| Formula | Symmetry | System | Method | Result |
|---|---|---|---|---|
| ordered ScTa0.5Nb0.5O4 | P2 | substitutional hafnium impurity at the scandium site (HfSc) (site 1 of 2), 1/4 substitution | DFT (PBEsol) | lattice constant a 4.815 Å; length of lattice vector b 5.679 Å; cell parameter along the c axis 5.112 Å; average distance from the dopant site to its 6 nearest neighbors 2.076 Å; ΔV_atom/V_atom 0.654 % |
| Ga2InN3 | R3 | P substituting for N (site 1 of 4), 1 in 12 | r2SCAN meta-GGA | lattice constant a 5.836 Å; cell parameter along the c axis 16.33 Å; average distance from the dopant site to its 4 nearest neighbors 2.332 Å; ΔV_atom/V_atom 4.843 % |
| ordered TiW0.5Mo0.5Si2 | Pmm2 | - | DFT (PBEsol) | lattice constant a 3.046 Å; length of lattice vector b 8.002 Å; cell parameter along the c axis 4.701 Å |
| IrCu | P4/mmm | - | r2SCAN meta-GGA | lattice constant a 2.664 Å; cell parameter along the c axis 3.691 Å |